Simulation summary

Compound; Symmetry; System; Method; Result
α-germanium(II) telluride; R3m; +1% uniaxial strain parallel to [1-100]; LDA; lowest zone-center optical phonon frequency (negative if imaginary) 72.68 1/cm
Mg2AuGaSe4; I-42m; 6 GPa; PBEsol; lowest zone-center optical phonon frequency (negative if imaginary) -32.96 1/cm
Cd4HgSeTe4; I-4; +2.4% uniaxial strain along [110]; PBEsol; lowest zone-center optical phonon frequency (negative if imaginary) 32.37 1/cm
ordered In0.6Ga0.4As0.4Sb0.6; R3m; -; PBEsol; "lowest zone-center optical phonon frequency (negative if imaginary) 27.32 1/cm; isotropic average of the lattice thermal conductivity tensor at 300 K 10.53 W m-1 K-1; κph(300 K) perpendicular to the c axis 11.46 W m-1 K-1; average κL at 300 K (isotopically pure) 10.59 W m-1 K-1"